[MACE-MPA-0 (machine-learned potential)] BaRu2O6 [P-31m]: volume per atom = 15.6 Å^3/atom